{"compound": "ScAl3C3", "space_group": "P63/mmc", "method": "DFT-r2SCAN", "K/μ": 1.18, "longitudinal speed of sound [km s⁻¹]": 10.7, "sound velocity vT (shear mode) [km s⁻¹]": 6.74, "vm [km s⁻¹]": 7.41, "θ_Debye [K]": 975, "minimum lattice contribution to the thermal conductivity [W/(m·K)]": 2.6}
{"compound": "ordered RuI1.5Br1.5", "space_group": "Pm, No. 6", "method": "r²SCAN+rVV10", "interband ε2 at 3 eV": 6.0, "interband ε2 at 5 eV": 3.4}
{"compound": "Al2Ir2MnCrTi2", "space_group": "P-4m2, No. 115", "method": "DFT-r2SCAN", "⟨V_Bader⟩(Ti) [Å3]": 9.1, "⟨V_Bader⟩(Cr) [Å3]": 12.8, "⟨V_Bader⟩(Mn) [Å3]": 14.0, "⟨V_Bader⟩(Ir) [Å3]": 26.9, "⟨V_Bader⟩(Al) [Å3]": 6.0}
{"compound": "CuFe8Nb3", "space_group": "R3m, No. 160", "method": "DFT-r2SCAN", "elastic stiffness C11 [GPa]": 283, "elastic stiffness C12 [GPa]": 105, "elastic stiffness C13 [GPa]": 82.2, "elastic stiffness C33 [GPa]": 303, "elastic stiffness C44 [GPa]": 85.0, "elastic stiffness C14 [GPa]": -21.1}
{"compound": "Rh6CaSbAs3", "space_group": "P-6m2, No. 187", "system": "antimony-121 Mössbauer spectra", "method": "DFT-r2SCAN", "isomeric shift of Sb referred to InSb [mm/s]": 2.78, "e²qQ for Sb [mm/s]": 0.72, "principal component of the electric field gradient at the antimony site [×10²¹ V/m²]": -1.65, "Sb quadrupolar asymmetry parameter ηQ": 0.00}
{"compound": "Sr2Pd4PtSb3", "space_group": "P-4m2", "method": "DFT-r2SCAN", "⟨V_Bader⟩(Sr) [Å3]": 18.9, "⟨V_Bader⟩(Pd) [Å3]": 21.5, "⟨V_Bader⟩(Pt) [Å3]": 24.1, "⟨V_Bader⟩(Sb) [Å3]": 25.0}
{"compound": "C18H10ClN3O3", "space_group": "P-1, No. 2", "method": "r²SCAN + SOC", "spin-splitting energy ΔE (VB) [meV]": 0.00, "valence-band spin-splitting constant [eV Å]": 0.00, "conduction band spin-splitting energy [meV]": 0.00, "linear spin-splitting coefficient of the conduction band [eV Å]": 0.00}
{"compound": "Cr4W3V2", "space_group": "P-3m1, No. 164", "method": "DFT-r2SCAN", "elastic stiffness C11 [GPa]": 336, "elastic stiffness C12 [GPa]": 103, "elastic stiffness C13 [GPa]": 136, "elastic stiffness C33 [GPa]": 289, "elastic stiffness C44 [GPa]": 130, "elastic stiffness C14 [GPa]": -28.3}
{"compound": "Cd2Mg2RbAs3", "space_group": "R-3m, No. 166", "method": "r²SCAN + SOC", "spin-splitting energy ΔE (VB) [meV]": 0.00, "valence-band spin-splitting constant [eV Å]": 0.00, "conduction band spin-splitting energy [meV]": 0.00, "linear spin-splitting coefficient of the conduction band [eV Å]": 0.00}
{"compound": "HgCa3Br8", "space_group": "R-3m, No. 166", "method": "r²SCAN+rVV10", "average net Bader charge per Ca atom [e]": 1.56, "average net Bader charge per Hg atom [e]": 0.78, "average net Bader charge per Br atom [e]": -0.68}
{"compound": "IrRu3Ti4", "space_group": "Pmmm, No. 47", "system": "ruthenium-99 Mössbauer spectra", "method": "DFT-r2SCAN", "site-averaged isomer shift δIS (rel. to Ru metal) [mm/s]": 0.01}
{"compound": "PtNa2TeO6", "space_group": "P-31c, No. 163", "method": "DFT-r2SCAN", "electron mass m* in the basal (ab) plane [m_e]": 1.9, "me*[001] [m_e]": 2.3}
{"compound": "TiTl2Br2Cl4", "space_group": "C2/m, No. 12", "method": "r²SCAN+rVV10", "CBM effective mass [m_e]": 2.20}
{"compound": "Zn2Ni2Mg", "space_group": "P4/mbm, No. 127", "method": "DFT-r2SCAN", "real part ε1 of the complex permittivity for 633 nm light": -4.5, "Im(ε) at 633 nm": 15}
{"compound": "VTl3O4", "space_group": "Imm2, No. 44", "method": "DFT-r2SCAN", "shear modulus of elasticity [GPa]": 11.2, "Young's modulus E [GPa]": 29.6, "Poisson's ratio": 0.32, "ρ [g/cm3]": 7.68, "bulk modulus (K) [GPa]": 25.7, "universal anisotropy index A^U": 0.55}
{"compound": "C12H11BrO4", "space_group": "P-1, No. 2", "method": "r²SCAN+rVV10", "C–H nearest-neighbor distance [Å]": 1.08, "C–O nearest-neighbor distance [Å]": 1.22, "nearest-neighbour C–C distance [Å]": 1.36, "C–Br nearest-neighbor distance [Å]": 2.02}